## gas-phase reaction Sb(OiPr)3 → Sb(OH)(OiPr)2 + propene
ωB97M-V//PBE0-D3(BJ) results
remark: not checked against measurements
heat of reaction at 298 K (ΔH, negative if exothermic): 59.4 kJ/mol
reaction Gibbs free energy at 298 K and 1 bar: 4 kJ/mol
reaction Gibbs free energy at 500 K and 1 bar: -37 kJ/mol
reaction Gibbs free energy at 700 K and 1 bar: -77 kJ/mol

## gas-phase oxidative addition Ru(CH3)Cp(CO) + SiH2Cl2 → Ru(SiH2Cl)(CH3)CpCl(CO)
ωB97M-V//ωB97X-D3(BJ) results
remark: this method missed its lab check on transition metals' reaction enthalpies; the bond is only partly broken in the product
heat of reaction ΔH at 298 K: -94.5 kJ/mol
molar Gibbs energy change on reaction at 100 °C and a pressure of 1 bar: -20.1 kJ/mol
molar Gibbs energy change on reaction at 200 °C and a pressure of 1 bar: -0.2 kJ/mol
molar Gibbs energy change on reaction at 300 °C and a pressure of 1 bar: 19.6 kJ/mol
molar Gibbs energy change on reaction at 400 °C and a pressure of 1 bar: 39.2 kJ/mol

## gas-phase reaction IrO2 → Ir + O2
ωB97M-V//PBE0-D3(BJ) results
remark: not checked against measurements; unsure, as CCSD(T) disagrees; spin-orbit coupling is treated only roughly
ΔH_rxn at 298 K: 418.7 kJ/mol

## gas-phase reaction Al(CH3CH(CH3)O)(CH3)2 + Si(OH)(OSiH3)3 → Al(CH3CH(CH3)O)(CH3)(OH) + Si(CH3)(OSiH3)3, second reactant: a molecular model of a lone silanol; surface modeled: silica
ωB97M-V//ωB97X-D3(BJ) results
remark: not checked against measurements
heat of reaction ΔH at 298 K: -34.6 kJ/mol
molar Gibbs energy change on reaction at 100 °C and a pressure of 1 bar: -19.9 kJ/mol
molar Gibbs energy change on reaction at 200 °C and a pressure of 1 bar: -16.9 kJ/mol
molar Gibbs energy change on reaction at 300 °C and a pressure of 1 bar: -14.1 kJ/mol
molar Gibbs energy change on reaction at 400 °C and a pressure of 1 bar: -11.4 kJ/mol